At the N12 level, Mg4Pt5Cu (101) (P4/mmm) (11.6 Å film) shows a work function of 3.63 eV.
At the HSE level, the (110) surface of CaMgLaAg (P4mm) (8.0 Å film) shows a work function of 3.01 eV.
According to r²SCAN, ScHfAg (001) (Pnma) (18.1 Å film) has a work function of 3.79 eV.
At the r²SCAN+D3(BJ)-ATM+SOC level, Ba2P (110) (Fd-3m) (11.6 Å film) shows a work function of 2.18 eV.